Compound, Symmetry, System, Theory, Remark, Result
monoclinic Ba4NaS4Si, "C2, monoclinic", -, r2SCAN, -, energy of formation -1.93 eV/atom
tetragonal Mo2NbO6, "P4_2/mnm, tetragonal", (110) facet, r2SCAN, "on (110), with the saddle 1.22 eV below the gas", barrier to splitting gaseous H2O in r2SCAN 0.00 eV
orthorhombic AlCaRh, "Pnma, orthorhombic", -, r2SCAN, -, energy of formation -0.70 eV/atom
tetragonal AlNaSe4Si, "I-4, tetragonal", -, r2SCAN, -, net moment 0.00 μB/atom